{"formula": "L12 Pt₃In", "case": "r²SCAN geometry", "xc": "PBEsol + Boltzmann transport with a constant mean free path", "remark": "the same calculation in r2SCAN missed its lab check", "ordinary Hall coefficient for ω_cτ ≪ 1 at 295 K (R_H < 0 for electrons) [×10⁻¹⁰ m³/C]": 2.33}
{"formula": "In-Zn-O in the amorphous phase (In:Zn at. ratio 1:3)", "case": "Zn atom (bonded to 5 O; 3.76 Å from the defect) at an O vacancy (charge +2; the missing O was bonded to 1 In and 3 Zn; nearest metals Zn at 1.9 Å, In at 2.6 Å, Zn at 2.7 Å, Zn at 2.7 Å and Zn at 3.1 Å)", "xc": "DFT (r2SCAN)", "remark": "not checked against measurements; a learned potential made the glass; without the cell's charged background, about 0.2 eV higher per unit of positive charge; with the core hole its sign may differ", "initial-state Zn 1s binding energy relative to the average for zinc in the defect-free film [eV]": -0.59, "Zn 1s binding energy shift in the initial-state approximation, relative to the same atom without the defect [eV]": 0.08}
{"formula": "OSG (SiCOH) with two methyl groups per three Si atoms (modeled as Si₂₇C₁₈O₄₅H₅₄)", "case": "one H2O molecule, at rest in the lowest-energy site of one cell, centered 2.75 Å from the nearest atom of the pristine glass, shortest contact H–O 2.10 Å", "xc": "r2SCAN+rVV10", "remark": "the glass is a bond-switching model", "harmonic wavenumber ν̃ of the highest-frequency guest mode in a rigid glass matrix [cm⁻¹]": 3830, "2nd highest harmonic frequency of the guest (host atoms fixed) [cm⁻¹]": 3700, "3rd highest harmonic frequency of the guest (host atoms fixed) [cm⁻¹]": 1610, "guest harm. vib. freq. (4th highest, glass fixed) [cm⁻¹]": 440, "guest harm. vib. freq. (5th highest, glass fixed) [cm⁻¹]": 280, "guest harm. vib. freq. (6th highest, glass fixed) [cm⁻¹]": 250}
{"formula": "SiCl₃N(CH₃)₂_ad → SiCl₂N(CH₃)₂_ad + Cl_ad on RhSi(011) (MnP-type, Si-terminated, axes b < a < c)", "xc": "harmonic transition-state theory on RPBE//rev-vdW-DF2", "log10(k_rev/s⁻¹) at 300 °C, per site at unit coverages": -5.8, "log10 γ at 300 °C, γ = reaction probability per gas-surface collision": -15.4}
{"formula": "a single Ta adatom at a close-packed step of W(110)", "xc": "r2SCAN+rVV10", "remark": "this method missed its lab check on metal adatoms; the slab's magnetism may be an artefact", "adsorption energy of the adatom attached to the step from the lower terrace, free-atom reference (negative = bound) [eV]": -8.314}
{"formula": "free-standing (100) slab of antipolar orthorhombic (Pbca) Hf₀.₅Zr₀.₅O₂ with 6 cation layers", "case": "Miller indices referred to a 10.0 × 5.2 × 5.1 Å cell, alternating Hf and Zr planes, 3 H₂O adsorbed per 27 Å² cell on each surface", "xc": "r2SCAN+rVV10", "remark": "this method missed its lab check", "surface energy (mean of both faces, relative to the crystal and free H2O at 0 K) [J m-2]": -0.50, "ΔE_ads per H₂O vs. the bare slab (exothermic if negative) [eV]": -1.510}
{"formula": "an antiparallel bilayer of HfSe2 sliding from AbC AcB to AbC BaC stacking", "case": "under a vertical pressure of 2 GPa, sites lettered from the bottom, anions in capitals", "xc": "DFT (LDA)", "remark": "not checked against measurements", "monolayer 2D elastic constant C11 [N/m]": 75.6, "monolayer 2D elastic constant C12 [N/m]": 14.1}
{"formula": "In-Ga-O in the amorphous phase (In:Ga at. ratio 1:1)", "case": "O atom (bonded to 3 In and 1 Ga; 2.54 Å from the defect) at interstitial H (charge -1; as a hydroxyl; nearest metals In at 2.6 Å, In at 2.7 Å, Ga at 2.8 Å, In at 2.8 Å and In at 3.0 Å)", "xc": "HSE06 on r2SCAN geometries", "remark": "such values missed their lab check; a learned potential made the glass; the structure isn't a minimum in HSE06; metals trap two of the electrons, and in HSE06 such forms are almost never as stable as charge +1; includes a lasting rearrangement of the glass", "¹⁷O quadrupole coupling constant (C_Q) [MHz]": -2.35}
{"formula": "OH-covered a-SiO₂ with 4.1 OH nm⁻²", "case": "reaction O-H* + (O)2AlMe* → (O)3Al* + CH4 (later ligand exchange; following O-H* + AlMe3 → O-AlMe2* + CH4 and then O-H* + O-AlMe2* → (O)2AlMe* + CH4; the grafted Al is bonded to two O and one OH of the surface), surface cell area 1.45 nm²", "xc": "HSE06-D3(BJ)//r2SCAN+rVV10", "remark": "r2SCAN+rVV10 missed its lab check on barriers; one patch of a glass that a learned potential made", "activation energy barrier (E_a) [eV]": 1.05}
{"formula": "amorphous InGaZnO_x (In/Ga/Zn molar ratio 2/1/1)", "case": "Zn atom (bonded to 4 O; 3.27 Å from the defect) at an O vacancy holding one H (charge -1; as H on metal; the missing O was bonded to 1 In and 2 Ga; nearest metals Ga at 1.8 Å, In at 2.1 Å, Ga at 2.7 Å, In at 3.2 Å and Zn at 3.3 Å)", "xc": "DFT (r2SCAN)", "remark": "such values missed their lab check; a learned potential made the glass; it may ionize in a larger cell; metals trap two of the electrons, and in HSE06 such forms are almost never as stable as charge +1; includes a lasting rearrangement of the glass", "C_Q(⁶⁷Zn) [MHz]": 29.6, "electric-field-gradient (EFG) asymmetry η": 0.88}
{"formula": "the gas-phase dissociation CHF2CF2CHF2 → CHF2CFCHF2 + F", "case": "parent molecule: 1,1,2,2,3,3-hexafluoropropane", "xc": "r2SCAN-D4//ωB97X-D3(BJ)", "remark": "not checked against measurements", "BDE at 0 K [eV]": 4.85}
{"formula": "α-Al2O3", "sg": "R-3c", "case": "P on O's site, net spin 0 μB at charge +3 and 1 μB at charge +2, in a metastable form at charge +2", "xc": "DFT (r2SCAN)", "remark": "it has rearranged away from the named sites; one charge is never the lowest (negative U); such barriers missed their lab check, and real ones can be far lower", "classical thermal barrier for electron capture from the 1D configuration-coordinate model, starting charge state +3 [eV]": 1.08, "Marcus barrier height for electron trapping at the defect with charge +3 [eV]": 0.42, "classical hole-capture energy barrier from the crossing of the configuration-coordinate curves, initial charge +2 [eV]": 2.17, "activation barrier for capture of a hole at charge +2, Marcus model [eV]": 0.59}
{"formula": "otherwise clean GaN(10-10), with one Al atom in the nearest like top site that isn't bonded to the site", "case": "reaction H* + H* → H2(g) (recombinative desorption) at two bonded surface atoms (Ga-H and N-H), surface cell area 1.32 nm²", "xc": "r2SCAN+rVV10", "remark": "not checked against measurements", "ΔE to the non-interacting products (reaction energy) [eV]": 1.94, "energy of reaction to the adsorbed products (desorption not included) [eV]": 1.78, "desorption energy of the gaseous product [eV]": 0.16}
{"formula": "loss of one Cl atom from adsorbed SiCl₃ to the Ru(0001) surface, leaving SiCl₂* and Cl*", "xc": "optB88-vdW//rev-vdW-DF2", "remark": "not checked against measurements", "Δ_rE for separately adsorbed species [eV]": -0.78}
{"formula": "cubic BAs", "case": "substitutional Mo impurity at the B site (Mo_B), defect conc. 1E20/cm3, q = +1, 2 unpaired e⁻, excl. free-carrier scattering", "xc": "HSE06 (partly with r2SCAN force constants) + T-matrix and Boltzmann transport", "remark": "the same calculation in r2SCAN missed its lab check on dopants that give free carriers; leaves out scattering by the defect's spin or reorientation; from a small supercell, whose images affect the defect strongly", "average phonon-defect scattering rate at 1.5 THz [ns⁻¹]": 1.9, "average phonon-defect scattering rate at 2 THz [ns⁻¹]": 20, "average phonon-defect scattering rate at 3 THz [ns⁻¹]": 67, "average phonon-defect scattering rate at 4 THz [ns⁻¹]": 100, "average phonon-defect scattering rate at 6 THz [ns⁻¹]": 86, "average phonon-defect scattering rate at 8 THz [ns⁻¹]": 52}
{"formula": "A15 Mo3Pt", "sg": "Pm-3n", "case": "r2SCAN structure", "xc": "PBEsol + Boltzmann transport with a constant mean free path", "remark": "the same calculation in r2SCAN missed its lab check; the lattice has imaginary phonons at 295 K in one or more functionals", "effective carrier density derived from the magnitude of the averaged Hall coefficient at 295 K [×10²² cm⁻³]": 15.9, "μ_H/λ at 295 K (mean free path λ in nm) [cm²/(V s)]": 0.427}
{"formula": "a-MoO₃ surface (4.1 OH nm⁻²) representing the native oxide of molybdenum", "case": "reaction O-H* + Hf(NMe2)4 → O-Hf(NMe2)3* + HNMe2 (Hf(NMe2)4 = tetrakis(dimethylamido)hafnium) at a full inhibitor layer of ethanol (bound by EtOH + OH* → C2H5O* + H2O; 3.4 per nm²), less one molecule per cell,, 1.46 nm² surface unit cell", "xc": "r2SCAN+rVV10", "remark": "not checked against measurements; may be too low, as electrons probably enter the slab's coarsely sampled conduction band; one patch of a glass that a learned potential made", "final-state energy with products adsorbed, relative to reactants at infinite separation [eV]": -3.00, "overall energy change of reaction from isolated reactants to isolated products [eV]": -1.81}
{"formula": "amorphous Si4O5N2", "case": "one H2O molecule, at one cell's bottleneck, in a ring of 8 Si, 3 N and 5 O atoms, centred 2.07 Å from the nearest atom of the undisturbed glass, closest contact H to O 1.73 Å, at the transition state", "xc": "r2SCAN+rVV10", "remark": "a learned potential made the glass; for the intact gas, which may also react with the glass; a lower path may be missing", "guest harm. vib. freq. (7th highest, glass fixed) [cm⁻¹]": 410, "guest harm. vib. freq. (8th highest, glass fixed) [cm⁻¹]": 280}
{"formula": "ZrCl4 adsorbed on chlorinated rutile TiO2(110), with 2.6 terminal Cl and 2.6 bridging Cl per nm²", "case": "coverage 0.87 per nm², intact", "xc": "ωB97M-V//r2SCAN+rVV10", "remark": "not checked against measurements; depends on the slab's thickness", "ΔE_ads (negative means binding) [eV]": -1.18}
{"formula": "InGaZnO₄ (amorphous, quench rate = 270 K/ps)", "case": "O atom (neighbours Zn at 2.09 Å (which has 4 O), In at 2.11 Å (5 O), In at 2.19 Å (6 O), In at 2.22 Å (5 O); 2.65 Å from the defect) at an O vacancy (charge 0; the missing O was bonded to 2 In and 1 Ga; nearest metals Ga at 1.7 Å, In at 2.0 Å, In at 2.5 Å, Zn at 2.9 Å and In at 3.0 Å)", "xc": "HSE06 on r2SCAN geometries", "remark": "such values missed their lab check; a learned potential made the glass; the sign means little, as η is near 1", "¹⁷O quadrupole coupling constant (C_Q) [MHz]": 2.60, "electric-field-gradient (EFG) asymmetry η": 0.88}
{"formula": "Si(100)-(2×1), with one F on each dimer atom", "case": "etch step (*Si)2(*SiF)SiF + HF(g) → (*Si)2SiF2 + *SiHF (HF breaking the Si-Si dimer bond; biaxially strained by +2%), 1.23 nm² cell", "xc": "r2SCAN+rVV10", "Si-F distance at the transition state (a bond that the reaction forms) [Å]": 1.96, "Si-H distance at the transition state (a bond that the reaction forms) [Å]": 2.12, "scissile F–H bond length in the transition structure [Å]": 1.00, "TS bond distance of the Si–Si bond cleaved in the reaction [Å]": 3.00, "transition-state imaginary frequency ν‡ (lower limit) [cm⁻¹]": 384}
{"formula": "SiI₂OCH(CH₂N(CH₃)₂)(CH₃)(a) fragmentation to SiIOCH(CH₂N(CH₃)₂)(CH₃)(a) + I(a) on (111)-oriented NiSi₂ with a terminating layer of Si", "xc": "harmonic transition-state theory on RPBE//rev-vdW-DF2", "200 °C forward rate constant, log10(k/s⁻¹)": 6.5, "300 °C forward rate constant, log10(k/s⁻¹)": 7.6, "400 °C forward rate constant, log10(k/s⁻¹)": 8.4, "log10(k_rev/s⁻¹) at 300 °C, per site at unit coverages": 6.6}
{"formula": "gas-phase electron-impact dissociative ionization CF₃OCHF₂ + e⁻ → H⁺ + CF₃OCF₂ + 2e⁻", "case": "parent molecule: difluoromethyl trifluoromethyl ether", "xc": "B2GP-PLYP-D3(BJ)//ωB97X-D3(BJ)", "remark": "this method's mean absolute error is over its lab check's limit", "reaction threshold energy from thermochemistry at 0 K [eV]": 17.93}
{"formula": "asymmetric 38.8° grain boundary (-8 -11 10)/(16 -5 -2) (Σ95) in fcc Rh", "xc": "DFT (r2SCAN)", "remark": "not checked against measurements; a lower structure may exist", "grain boundary energy per unit area [J m-2]": 1.64}
{"formula": "gas-phase reaction Al(CH2CHCH2)(C2H5)2 → Al(CH2CHCH2) + CH3CH2CH2CH3", "xc": "ωB97M(2)//PBE0-D3(BJ)", "remark": "not checked against measurements", "ΔH_r(T = 298 K) [kJ/mol]": 93.0}
{"formula": "a-Al₂O₃ on a-InGaZn₄O₇", "case": "O atom (bonded to 2 Al at 1.68 to 1.69 Å with an angle of 131°; 3.0 Å into the amorphous Al2O3 from the interface) in a stack", "xc": "HSE06 ΔSCF", "remark": "atoms' shifts narrowly missed their lab check; one small model of the interface; includes this model's interface dipole", "ΔE_B(O 1s) referenced to the average line position inside the a-InGaZn₄O₇ layer [eV]": -0.84}
{"formula": "regular Zr-O bond near the a-ZrO₂/a-SiO₂ interface", "case": "2.1 Å into the amorphous ZrO2 from interface 1, total charge 0, reaction: Zr-O + H2O → Zr-OH + H-O", "xc": "hybrid DFT (HSE06)", "remark": "one path at one site in one model; the bonds that change differ from those named; an end point may not be fully relaxed; may include a change elsewhere in the stack; not checked against measurements", "E_IS − E(site⁰) − E(H₂O, gas) [eV]": -0.32}
{"formula": "Ga-Zn-O in the amorphous phase (Ga:Zn at. ratio 1:2)", "case": "O atom (bonded to 1 Ga and 3 Zn at 1.84 to 2.14 Å), no defects, quench #2", "xc": "LAK on r2SCAN geometries", "remark": "such values missed their lab check; a learned potential made the glass; the sign means little, as η is near 1", "¹⁷O quadrupole coupling constant (C_Q) [MHz]": -3.21}
{"formula": "clean (100) surface of TiN", "case": "reaction SiMe3(NEt2) → SiMe3* + NEt2* (SiMe3(NEt2) = (diethylamino)trimethylsilane), 1.16 nm² surface unit cell", "xc": "optB88-vdW//r2SCAN+rVV10", "remark": "r2SCAN+rVV10 missed its lab check on barriers", "surface reaction barrier starting from the adsorbed state [eV]": 1.47, "transition-state energy relative to the separated reactants [eV]": 0.47}
{"formula": "CuAu-I Ga₀.₅Al₀.₅As", "case": "substitutional Co impurity at the Al site (Co_Al), atomically ordered alloy", "xc": "hybrid DFT (HSE06)", "remark": "may be too deep; less sure for a partly filled d or f shell; this method missed its lab check", "transition level ε(0/-) measured from the VBM [eV]": 0.24, "transition level ε(0/-) measured down from the CBM [eV]": 1.60}
{"formula": "an extra Ga atom in amorphous Si3N4", "case": "charge +3, Fermi level at mid-gap, mean over cells' lowest sites", "xc": "DD-PBE0 on r2SCAN geometries", "remark": "not checked against measurements; a learned potential made the glass; the guest binds to a flaw of the glass in some cells", "insertion energy relative to an isolated Ga atom [eV]": -0.13}
{"formula": "MoSi₂", "sg": "No. 139", "case": "substitutional Ta impurity at the Si site (Ta_Si)", "xc": "DFT-PBEsol", "remark": "not checked against measurements", "defect formation energy relative to the lowest-energy Ta site at the Mo-rich limit where a native defect becomes spontaneous [eV]": 0.00, "defect formation energy relative to the lowest-energy Ta site at the Si-rich limit where a native defect becomes spontaneous [eV]": 7.04, "formation energy relative to the most stable Ta site, at the midpoint of the chemical potential range [eV]": 2.72}